r²SCAN+rVV10 predicts that Se3Te2Tl2 in C2/m has a CIELAB lightness of 66, a color coordinate a* of 2, a CIELAB yellow-blue coordinate b* of -3 and a C*_ab of 4.
r²SCAN predicts that AgSi2Sr in Cmcm has a CIELAB lightness of 71, a color coordinate a* of 1, a CIELAB yellow-blue coordinate b* of 2 and a C*_ab of 3.
r²SCAN predicts that HfPd3 in Pm-3m has a CIELAB lightness of 82, a color coordinate a* of -3, a CIELAB yellow-blue coordinate b* of -3 and a C*_ab of 4.
r²SCAN predicts that BaPdZn11 in C2/m has a CIELAB lightness of 87, a color coordinate a* of -1, a CIELAB yellow-blue coordinate b* of 1 and a C*_ab of 1.
r²SCAN gives NRe2Zr4 in Fd-3m a CIELAB lightness of 81, a color coordinate a* of 0.00, a CIELAB yellow-blue coordinate b* of 3 and a C*_ab of 3.
r²SCAN+rVV10 gives Bi2CaIn in P4/mmm a CIELAB lightness of 88, a color coordinate a* of 1, a CIELAB yellow-blue coordinate b* of 5 and a C*_ab of 5.
r²SCAN gives Au8Cu4Sr in I4/mmm a CIELAB lightness of 83, a color coordinate a* of 3, a CIELAB yellow-blue coordinate b* of 9 and a C*_ab of 10.
r²SCAN gives MgZr2 in I4/mmm a CIELAB lightness of 80, a color coordinate a* of 1, a CIELAB yellow-blue coordinate b* of -1 and a C*_ab of 2.
r²SCAN gives AuCY2 in P63/mmc a CIELAB lightness of 75, a color coordinate a* of 0.00, a CIELAB yellow-blue coordinate b* of -9 and a C*_ab of 9.
r²SCAN+rVV10 predicts that TiSnS2 in P3m1 has a CIELAB lightness of 76, a color coordinate a* of 0.00, a CIELAB yellow-blue coordinate b* of 9 and a C*_ab of 9.
r²SCAN gives Al6GaZn2 in C2/m a CIELAB lightness of 97, a color coordinate a* of 0.00, a CIELAB yellow-blue coordinate b* of 0.00 and a C*_ab of 0.00.
r²SCAN predicts that UAl3 in Pm-3m has a CIELAB lightness of 77, a color coordinate a* of 3, a CIELAB yellow-blue coordinate b* of -5 and a C*_ab of 6.
r²SCAN+rVV10 gives Ge2SbSe3 in P21/m a CIELAB lightness of 70, a color coordinate a* of 0.00, a CIELAB yellow-blue coordinate b* of -1 and a C*_ab of 1.
r²SCAN+rVV10 gives SrLaSe2 in P4/mmm a CIELAB lightness of 38, a color coordinate a* of 16, a CIELAB yellow-blue coordinate b* of 5 and a C*_ab of 17.
r²SCAN gives Ru3Si5Tb2 in Ibam a CIELAB lightness of 72, a color coordinate a* of 0.00, a CIELAB yellow-blue coordinate b* of 1 and a C*_ab of 1.
r²SCAN+rVV10 predicts that monoclinic NbTe2 in C2/m has a CIELAB lightness of 70, a color coordinate a* of 1, a CIELAB yellow-blue coordinate b* of 1 and a C*_ab of 1.
r²SCAN predicts that Ir4Nb4Ru5 in I4/m has a CIELAB lightness of 83, a color coordinate a* of 1, a CIELAB yellow-blue coordinate b* of 0.00 and a C*_ab of 1.
r²SCAN gives Ni5Ir2Ga in Fmmm a CIELAB lightness of 85, a color coordinate a* of -1, a CIELAB yellow-blue coordinate b* of 3 and a C*_ab of 3.
r²SCAN predicts that Ti3Pt4 in R-3 has a CIELAB lightness of 77, a color coordinate a* of 0.00, a CIELAB yellow-blue coordinate b* of 1 and a C*_ab of 1.
r²SCAN+rVV10 gives Ba3Cd2Sb4 in C2/m a CIELAB lightness of 72, a color coordinate a* of -1, a CIELAB yellow-blue coordinate b* of 0.00 and a C*_ab of 1.
r²SCAN predicts that As4Ru6Y in P-6m2 has a CIELAB lightness of 77, a color coordinate a* of -1, a CIELAB yellow-blue coordinate b* of -1 and a C*_ab of 1.
r²SCAN predicts that Ag3SeTe2 in Immm has a CIELAB lightness of 92, a color coordinate a* of -15, a CIELAB yellow-blue coordinate b* of 82 and a C*_ab of 84.
r²SCAN+rVV10 gives AgGaHg2Se4 in I-42m a CIELAB lightness of 64, a color coordinate a* of -4, a CIELAB yellow-blue coordinate b* of 8 and a C*_ab of 9.
r²SCAN predicts that Ag2Au4Pd in Cmmm has a CIELAB lightness of 84, a color coordinate a* of 0.00, a CIELAB yellow-blue coordinate b* of 10 and a C*_ab of 10.